Computed values

| Formula | Space group | Functional | rms vibrational amplitude of copper along a single axis at T = 0 K [Å] | rms vibrational amplitude of mercury along a single axis at T = 0 K [Å] | rms vibrational amplitude of tin along a single axis at T = 0 K [Å] | rms vibrational amplitude of tellurium along a single axis at T = 0 K [Å] | rms vibrational amplitude of sulfur along a single axis at T = 0 K [Å] |
|---|---|---|---|---|---|---|---|
| monoclinic Cu2HgSSnTe3 | Cm | r2SCAN+rVV10 | 0.054 | 0.045 | 0.040 | 0.040 | 0.053 |